| Formula | Symmetry | Case | Theory | Remark | γ_surf [J/m2] |
|---|---|---|---|---|---|
| (10-10)-oriented In₂AlAs₃ surface | P6₃mc | t_film = 7.3 Å | PET-OMat-S (machine-learned potential) | - | 0.43 |
| Mg3RuRh2Sn3 | P-62m | (10-10) surface, 6.5 Å film | HSE06 | doubtful: it includes the strain energy of another functional's geometry | 1.30 |
| (101)-oriented Hf₂Cu₂Ga surface | P4/mbm | t_film = 13.2 Å | r2SCAN | - | 2.14 |
| (110)-oriented Y₂FeIrGa₄ surface | Amm2 | t_film = 8.9 Å | r2SCAN+rVV10 | not the ground state; doubtful: it includes the strain energy of another functional's geometry | 1.89 |
| (100)-oriented Ti₃Ga surface | Pmmn | t_film = 4.6 Å | MS-B86bl | doubtful: it includes the strain energy of another functional's geometry | 1.97 |
| (11-20)-oriented SrCuAs surface | P6₃/mmc | t_film = 6.3 Å | PBEsol | - | 1.04 |
| (110)-oriented ordered Hf₀.₅Ti₁.₅Ga surface | Pmc2₁ | t_film = 9.5 Å | PET-OMAD-S (machine-learned potential) | - | 2.09 |
| (10-10)-oriented PtPd₂Te₆ surface | R-3 | t_film = 8.1 Å | PBEsol | - | 0.80 |
| (11-20)-oriented CdInPSe surface | R3m | t_film = 4.2 Å | PBEsol | - | 0.42 |
| BaLa3 | P4/mmm | (110) surface, 13.1 Å film | r2SCAN | - | 0.55 |
| (100)-oriented TiRhPtZn surface | I-4m2 | t_film = 8.0 Å | r2SCAN | - | 2.33 |
| (010)-oriented alpha-PbO2-type magnesium fluoride surface | - | t_film = 11.1 Å | PBEsol | - | 0.77 |
| SrPdAgSi2 | I-4m2 | (100) surface, 6.5 Å film | HSE06 | doubtful: it includes the strain energy of another functional's geometry | 1.03 |
| (110)-oriented LaPtGeSi surface | P2₁/m | t_film = 9.0 Å | HSE06 | doubtful: it includes the strain energy of another functional's geometry | 1.36 |
| (001)-oriented Pd₆NiIn₅ surface | Immm | t_film = 6.5 Å | LDA | doubtful: it includes the strain energy of another functional's geometry | 1.13 |
| (001)-oriented K₃WS₄ surface | I-43m | t_film = 7.6 Å | PBEsol | - | 0.23 |